Simulation summary

LAK on r2SCAN geometries predicts that the metal with the most spin at interstitial H (charge 0; with a neutral H atom or a hole on O) in amorphous In-Ga-Zn oxide (In:Ga:Zn = 4:1:1) (remark: a learned potential made the glass; the isotropic part lacks core polarization; such forms are almost never the stable ones; most sites ionize in HSE06) has an isotropic ⁶⁷Zn hyperfine coupling (mean over 4 sites where that is Zn) of -40.0 MHz, an isotropic ⁶⁷Zn hyperfine coupling (lowest of 4 sites where that is Zn) of -80.0 MHz, an isotropic ⁶⁷Zn hyperfine coupling (highest of 4 sites where that is Zn) of 22.0 MHz and a scatter (1σ) of the isotropic ⁶⁷Zn hyperfine coupling (over 4 sites where that is Zn) of 44 MHz. HSE06 on r2SCAN geometries gives a Zn atom (neighbours O at 1.90, 1.92 and 1.94 Å; nearest metal In at 2.64 Å; 3.81 Å from the defect) at an O vacancy (charge +1; the missing O was bonded to 3 In and 1 Zn; nearest metals In at 2.3 Å, In at 2.4 Å, Zn at 2.5 Å, In at 2.8 Å and Ga at 3.0 Å) in amorphous InGaZnO_x (In/Ga/Zn molar ratio 2/1/3) (remark: not checked against measurements; a learned potential made the glass; the isotropic part lacks core polarization; this form is never the stable one in HSE06) an isotropic HFCC of ⁶⁷Zn of 30.4 MHz, a principal ⁶⁷Zn HFCC (smallest in magnitude) of 17.3 MHz, an intermediate-magnitude principal component of the zinc-67 hyperfine interaction of 23.3 MHz and a largest-magnitude principal value of the ⁶⁷Zn hyperfine tensor of 50.5 MHz.